Calculated properties

DD-RSH-CAM predicts that interstitial W in zinc-blende ZnS in F-43m (remark: a lower state may be missing; this method missed its lab check on levels) has an emission FWHM at room temperature for hole capture in charge state +1 of 0.33 eV.